AuNiPt8Ru2 (space group Pmm2), 2 + 2 superlattice; HSE06; DOS within ~0.4 eV of E_F: 0.558 states/eV per atom; spin polarisation in the vicinity of the Fermi level: -14.46 %; maximum local spin moment: 2.437 μB
AlC2MgY6 (space group P4/mmm), 1 + 1 superlattice; r2SCAN+D3(BJ)-ATM; DOS within ~0.4 eV of E_F: 0.629 states/eV per atom
Au2NiO4Rh (space group R-3m), 1 + 1 superlattice; r2SCAN-L; DOS within ~0.4 eV of E_F: 0.334 states/eV per atom; spin polarisation in the vicinity of the Fermi level: 60.08 %; maximum local spin moment: 1.043 μB
Sc3GeS2 (space group Immm); r²SCAN; DOS within ~0.4 eV of E_F: 0.314 states/eV per atom
Co5Cu (space group P-6m2); PBEsol; DOS within ~0.4 eV of E_F: 0.960 states/eV per atom; spin polarisation in the vicinity of the Fermi level: -46.21 %; maximum local spin moment: 1.561 μB
BaO8Sr (space group P2/m), 1 + 1 superlattice; r²SCAN; DOS within ~0.4 eV of E_F: 1.120 states/eV per atom
AlCu2Sc4Zn (space group R-3m); r2SCAN+SOC; DOS within ~0.4 eV of E_F: 0.736 states/eV per atom
S2Se2SnTi (space group P2/m), 2 + 2 superlattice; r2SCAN+D3(BJ); DOS within ~0.4 eV of E_F: 0.193 states/eV per atom